DFT results

rearranged OH-terminated amorphous InGaZnO₄ after adsorption of 3.4 HCl/nm², 1.16 nm² surface cell / HSE06//r2SCAN+rVV10 (remark: a rebuilt layer, which a real surface needn't reach; one patch of a glass that a learned potential made) / HOMO level of the slab's upper half relative to vacuum: -8.34 eV / conduction band minimum of the slab's upper half relative to vacuum: -3.85 eV
hydroxylated α-Al₂O₃(0001) with 15.3 × 10¹⁴ bridging OH cm⁻², after replacing 5.1 × 10¹⁴ OH cm⁻² by Br, 1.37 nm² surface cell / HSE06//r2SCAN+rVV10 (remark: a rebuilt layer, which a real surface needn't reach) / HOMO level of the slab's upper half relative to vacuum: -7.97 eV / conduction band minimum of the slab's upper half relative to vacuum: -2.48 eV
4H-SiC(0001), with one H on each top Si atom, after adsorbing 2.0 HCl per nm², 0.98 nm² surface cell / r2SCAN+rVV10 (remark: a rebuilt layer, which a real surface needn't reach; on the hexagonally stacked one of this polytype's two terraces; this method missed its lab check on level shifts) / HOMO level of the slab's upper half relative to vacuum: -6.62 eV / conduction band minimum of the slab's upper half relative to vacuum: -3.53 eV
Br-substituted anatase TiO₂(101), with 3.4 O/nm² of the initially bare surface replaced by 2 Br per O, 1.16 nm² surface cell / r2SCAN+rVV10 / HOMO level of the slab's upper half relative to vacuum: -7.51 eV / conduction band minimum of the slab's upper half relative to vacuum: -6.04 eV
initially bare (100)-oriented MgO after a surface uptake of 5.7 × 10¹⁴ HBr/cm², 1.41 nm² surface cell / HSE06//r2SCAN+rVV10 (remark: a rebuilt layer, which a real surface needn't reach) / HOMO level of the slab's upper half relative to vacuum: -8.02 eV / conduction band minimum of the slab's upper half relative to vacuum: -2.71 eV
initially bare bixbyite In2O3(111), after replacing 1.7 O per nm² by S, 1.78 nm² surface cell / HSE06//r2SCAN+rVV10 / HOMO level of the slab's upper half relative to vacuum: -6.93 eV / conduction band minimum of the slab's upper half relative to vacuum: -5.03 eV
a rearranged form of amorphous Si3N4 with F and NH, after replacing 3.4 N per nm² by 3 F each, 1.16 nm² cell / HSE06//r2SCAN+rVV10 (remark: a rebuilt layer, which a real surface needn't reach; one patch of a glass that a learned potential made) / HOMO level of the slab's upper half relative to vacuum: -8.61 eV / conduction band minimum of the slab's upper half relative to vacuum: -2.71 eV
Si₀.₅Ge₀.₅(100)-(2×1) surface with one Cl on each dimer atom, after F has replaced 1.6 Cl per nm², 1.23 nm² surface cell / HSE06//r2SCAN+rVV10 (remark: one random arrangement of the alloy; r2SCAN+rVV10 missed its lab check on level shifts) / HOMO level of the slab's upper half relative to vacuum: -6.73 eV / conduction band minimum of the slab's upper half relative to vacuum: -5.06 eV